Simulation summary

a V_N–2F complex near the SiO2/GaN(1-100) interface (depth in GaN = 0.5 Å, relative to interface 1) was studied in r2SCAN meta-GGA (remark: one site in one model; includes a wider rearrangement of the stack; the carrier is trapped on other atoms nearby; its depth differs with its charge; not checked against measurements), where its binding energy (positive if bound) relative to 2 separate atoms of interstitial F 5.2 Å into the GaN (Fermi level at the CBM of GaN) equals 5.91 eV.